Simulation summary

Task: estimate the TASK result for interstitial C near SiO2 on the (0001)/(000-1) faces of 4H-SiC, model 3 (d = 1.5 Å on the 4H-SiC side of interface 1 with SiO2, Si face (0001), bonding 2C+1Si (q = +2), 1C+3Si (q = -2)) (remark: one site in one model; its depth differs with its charge; the same calculation in HSE06 missed its lab check).
Answer: 0/-1 CTL referenced to the 4H-SiC VBM 2.16 eV and -1/-2 CTL referenced to the 4H-SiC VBM 2.75 eV